DFT results

Task: estimate the r2SCAN meta-GGA result for an O atom (neighbours Ga at 1.86 Å (which has 3 O), Ga at 1.88 Å (4 O), In at 2.24 Å (6 O); 3.08 Å from the defect) at an O vacancy (charge +1; the missing O was bonded to 1 Ga and 2 Zn; nearest metals Ga at 1.9 Å, Zn at 2.3 Å, Zn at 2.3 Å, Zn at 3.1 Å and In at 3.7 Å) in amorphous InGaZnO4 of low density (5.24 g/cm³) (remark: a learned potential made the glass; this form is never the stable one in HSE06).
Answer: integrated s spin density within the atom's PAW sphere 0.009 electrons and p spin population ρ_p inside the atom's PAW sphere 0.042 electrons